Computed values

Within r²SCAN, C-type Lu₂Si₂O₇ is found to have a bulk modulus of 160 GPa.